Computed values

formula	space group	experiment	functional	ΔE_f [eV per atom]
Mg2Pb	Pnma	Mg2Pb (antifluorite, Fm-3m): formation enthalpy = -52.72 kJ/mol (300 K)	r²SCAN	-0.11
rhombohedral ordered Mg0.75Cd0.25Te0.9375Se0.0625	R3m	-	HSEsol	-0.91
orthorhombic Pd4YSi2	Pnma	-	r²SCAN	-0.84
Cu2HgSiSe4	I-42m	-	r2SCAN+rVV10	-0.34
SrHfO3	Cmcm	SrHfO3 (monoclinic): formation enthalpy = -1827 kJ/mol	r2SCAN+rVV10	-3.71
GaVO2	C2/m	-	r2SCAN+U	-1.89
In4GeSb2Te	I-4	-	r²SCAN	-0.24
A-type Pr2O3	P-3m1	formation enthalpy = -432.5 kcal/mol, or -3.751 eV/atom (hexagonal, 298 K)	r²SCAN	-3.55
triclinic W12Al7CuO48	P1	-	r²SCAN	-2.48
cubic Zn2La4O	Fd-3m	-	r2SCAN+rVV10	-1.06
monoclinic FeNaAs2O7	C2	-	r2SCAN+U	-1.65
SmCrTeO6	P-31c	-	r2SCAN+U+rVV10	-2.39